rev-vdW-DF2//r2SCAN+rVV10 predicts that the etch step (*O)3Si(NH2) + HF(g) + HF(g) → (*O)3SiF + HF(g) + NH3(g) (HF replacing NH2, with a second HF as the proton's relay) on α-cristobalite SiO2(101) with 4.9 NH2 per nm² (1.63 nm² cell) (remark: r2SCAN+rVV10 missed its lab check on barriers; the surface is metastable, as it has a lower form) has a reaction barrier measured from the adsorbed initial state of 0.72 eV, a transition state energy E_TS referenced to the free reactants of -0.67 eV, a reverse barrier height measured from the adsorbed product state of 0.73 eV and an overall reaction barrier, taken as the greatest climb from any state to a later one on the energy profile including desorption of 0.82 eV.